compound  space group  theory  electron density-of-states effective mass [m_e]  effective DOS Nc (T = 300 K) [per cm³]  gap to the next-higher conduction band [eV]  hole effective mass [m_e]  valence-band density-of-states effective mass [m_e]  effective density of states in the valence band at room temperature [per cm³]
O3Rb3SeV  P21/m, no. 11  DFT-r2SCAN  6.4  4.1e+20  0.00  12  10  8.2e+20